First-principles data

gaseous tris(acetylacetonato)aluminium (Al(acac)3), O atom (bonded to C and Al; one of 6 alike), isolated molecule; r2SCAN on r2SCAN+rVV10 geometries; Q<sub>Bader</sub> of O (ground state): -1.29 e; QTAIM charge of O in the presence of the core hole, including the hole's charge: -0.75 e
MgO in the rock-salt structure, (111) film clamped to the lattice of TiN, space group R-3m; HSE06 on r2SCAN+rVV10 geometries (remark: not checked against measurements; functionals give different space groups); calculated band-gap energy: 6.5 eV